First-principles data

[band alignment (HSE06, as a correction to r2SCAN+rVV10)] Tl3TaSe2S2(010) slab (Fmm2): HSE06 min(CBO, VBO) vs. GaAs = 0.03 eV, E_v(GaAs) − E_v (HSE06, lowest-energy facet) = 0.03 eV, E_CBM − E_CBM(GaAs) for the most stable facet in HSE06 = 1.08 eV
[band alignment (HSE06, as a correction to r2SCAN+rVV10)] CaMn2Bi2 (P21/m), (11-1) surface (remark: about 0.4 eV less on a face of like energy): HSE06 min(CBO, VBO) vs. GaAs = -1.30 eV, E_v(GaAs) − E_v (HSE06, lowest-energy facet) = -1.30 eV